compound; symmetry; case; method; remark; result; experiment
titanium tantalum indium carbide TiTaInC; P6₃mc; at the lattice parameters of TiVInC; hybrid DFT (HSE06); -; computed Eg 0.0 eV; -
KLi₂SbS₄; I4̄2m; [110]–[001] shear strain: +1.5%; DFT (r2SCAN); without LO-TO splitting; highest phonon wavenumber at q = 0 (without LO–TO splitting) 384 1/cm; -
AgGaSiSe₄; I4̄; -; DFT (r2SCAN); -; CBM effective mass 0.22 m_0; -
MgGa₂GeN₄; I4̄2m; -1% axial strain in the [001] direction; BEEF-vdW; -; "strain-induced change in total energy 0.481 meV atom⁻¹; σ_uniaxial (tensile > 0) -1.229 GPa"; -
Hf-Cu compound Hf₃Cu₂; I4/mmm; under 4 GPa; hybrid DFT (HSE06); -; computed Eg 0.0 eV; -
wurtzite MgTe; -; under 4 GPa; mBEEF; -; computed Eg 3.8 eV; MgTe (β, wurtzite, P63mc) at ambient pressure: band gap 3.49 eV (direct)
YCu3AgZn2; Fmm2; -; PET-OMat-S (machine-learned potential); -; volume 16 Å^3/atom; -
Be4Se3O; P-43m; -; DFT (PBEsol); -; bulk elastic modulus 98 GPa; -
ordered Al₀.₂₅In₀.₇₅OF; P3m1; -; DFT (PBEsol); -; "isotropic shear modulus μ (Hill approximation) 34.51 GPa; VRH Young's modulus 94.31 GPa; maximum zone-centre vibrational frequency of the computational cell 672.6 1/cm; ν (Hill average) 0.367; longitudinal sound velocity vl (polycrystalline) 5.756 km/s; transverse elastic wave velocity in the polycrystal 2.642 km/s"; -
LuCuOTe; P4/nmm; -; HISS; -; CBM effective mass 2.44 m_0; -
CsRbThBaS4; P2/m; -; hybrid DFT (HSE06); without LO-TO splitting; highest phonon wavenumber at q = 0 (without LO–TO splitting) 284 1/cm; -
Ca₃PIBr₂; P4/mmm; at the lattice parameters of Ca₃AsIBr₂; B1WC; -; computed direct band gap 2.320 eV; -